Simulation summary

According to r²SCAN, Ta4Pt5Ge5 (space group I-4, #82) has a computed band gap E_g of 1.28 eV. At the HSE06 level, CaRu2O5 (space group P42/mnm, #136) shows a computed minimum vertical gap between the valence and conduction bands of 1.81 eV and a crystal density of 5.75 g/cm3. At the r²SCAN+rVV10 level, BiSbSe3 (space group P21/m, #11) shows a B_0 of 24 GPa. At the r²SCAN level, Sc3O4 (space group Pnma, #62) shows a net spin moment of 0.00 μB per atom.